DFT results

## orthorhombic Ba₂CrF₆ in Pmmm
r2SCAN+U results
formation energy: -3.54 eV per atom

## CmCuPO in P4/nmm
r²SCAN results
density: 9.37 g/cm³
energy above competing phases: 18 meV/atom
cohesive energy: 5.30 eV/atom
states at Fermi level: 0.37 per eV per atom

## tetragonal Sm₂Tc₂O₆N in I4₁md
r²SCAN results
formation energy: -2.41 eV per atom

## NaLi3TeO5 in P-1
r²SCAN results
formation energy: -1.85 eV per atom

## CaCo2P2 in I4/mmm
r²SCAN results
density: 5.20 g/cm³
cohesive energy: 4.52 eV/atom
states at Fermi level: 0.44 per eV per atom

## monoclinic Al₂(CN₂)₃ in C2/m
HSE06 results
theoretical least direct gap: 4.20 eV

## orthorhombic Cs₂NiAs₂ in Ibam
r²SCAN results
net magnetic moment: 0.00 μB per atom

## epsilon-Lu₂S₃
HSE06 results
net magnetic moment: 0.00 μB per atom

## monoclinic K₂OsI₆ in P2₁/c
r2SCAN+rVV10 results
largest atomic moment: 1.31 μB
magnetisation: 0.00 T
lead of parallel spins over the best other order: -8 meV per magnetic atom

## CuFeF6 in P2/c
PBE results
net magnetic moment: 0.00 μB per atom

## orthorhombic K₂NiO₃ in Pnma
r2SCAN+U results
density: 3.64 g/cm³
energy above competing phases: 19 meV/atom

## tetragonal Mn₃Ti₃O₈ in P4₃2₁2
r2SCAN+U results
remark: the magnetic order is undecided
net magnetic moment: 0.21 μB per atom